compound & symmetry & functional & r2SCAN spin Hall conductivity with spin polarization parallel to the spin current [ħ/e S/cm] & spin-Hall conductivity (SHC) at the r²SCAN level [ħ/e S/cm] \\
\hline
Bi3O3S & R-3, #148 & r2SCAN, intrinsic part, bands filled at 300 K & 328 & 54 \\
Hf2BN & Cmcm, #63 & r2SCAN, intrinsic part, bands filled at 300 K & 162 & -319 \\
W3NiB3 & Cmcm & r2SCAN, intrinsic part, bands filled at 300 K & 263 & -620 \\
A15 Mo3Ge & - & r2SCAN, intrinsic part, bands filled at 300 K & 0 & -255 \\